Calculations on a sheet of Sb2S3 (+1.6% uniaxial strain along a shortest lattice vector, other dimensions held) with HSE06@PBE yield an E_vac − E_VBM of 5.9 eV.

Calculations on a 2D sheet of Sb4SSeTe4 (uniaxial ε = -1% along the shortest lattice translation) with PBEsol (remark: doubtful) yield an E_vac − E_VBM of 4.9 eV.

Calculations on a 2D sheet of B2NP (at the lattice parameters of B2NAs) with r2SCAN yield an E_vac − E_VBM of 5.7 eV.

With LDA, we obtain for a 2D sheet of WMoO6 (remark: doubtful) an E_vac − E_VBM of 8.3 eV.

Calculations on a 2D sheet of ScSbSe3 (in-plane strain: +1.6%, biaxial) with PBEsol (remark: doubtful) yield an E_vac − E_VBM of 6.2 eV.